PBE run on ZnNiIn₄O₈ in F-43m finished: net magnetic moment μ = 0.14 μ_B/atom
LDA run on Cu3Au-type VPt₃ finished: net magnetic moment μ = 0.30 μ_B/atom; vs experimental value: saturation moment per atom = 0.0253 μB (Cu3Au type, atomically ordered)
PBE run on Ti₂HfVO₈ in Pm finished: net magnetic moment μ = 0.08 μ_B/atom
LDA run on RhAl, (110)-oriented film, about 8 Å thick, with Fe for the outermost Al finished: net magnetic moment μ = 0.95 μ_B/atom
PBE run on Co₂Si in Pnma finished: net magnetic moment μ = 0.20 μ_B/atom
r2SCAN run on B20 MnSi finished: net magnetic moment μ = 0.97 μ_B/atom; vs experimental value: saturation moment per atom = 0.2 μB (below Curie temperature)
PW91 run on MnZnTe₂, (10-10)-oriented film, about 11 Å thick, with Se for the outermost Te finished: net magnetic moment μ = 1.21 μ_B/atom
LDA run on CoTi, (110)-oriented film, about 8 Å thick, with Mn for the outermost Ti finished: net magnetic moment μ = 1.07 μ_B/atom